DFT results

With r²SCAN molecular dynamics, we obtain for one impact of a neutral 25 eV Ar atom on partially Cl-substituted H–Si(111), one H per top Si atom before 5.2 H→Cl exchanges per nm² (normal incidence, aim point 0.1 Å from the highest-lying Si, line–atom distances 0.10 Å (H, 1.5 Å above top) and 0.10 Å (Si, at top), 0 K slab, depth = distance below the highest host atom, negative when above) (remark: one trajectory, not a mean) a kinetic energy of the slab (at 35.1 fs) of 7.45 eV, a kinetic energy of the slab (at 46.5 fs) of 11.10 eV, a kinetic energy of the slab (at 110 fs) of 4.81 eV, a kinetic energy of the slab (at 193.6 fs) of 2.99 eV, a kinetic energy of the slab (at 268.4 fs) of 2.40 eV and a kinetic energy of the slab (at 308 fs) of 1.92 eV.
Calculations on vanadium and nitrogen co-doped monoclinic HfO₂ (P21/c) with cation-site and anion-site dopant fractions of 12.5% and 6.25% respectively (σ = 0, single SQS configuration, Hf₂₈V₄O₆₀N₄) with r²SCAN+rVV10 yield a density of 9.512 g/cm³ and an effective polar phonon frequency of 322 cm-1.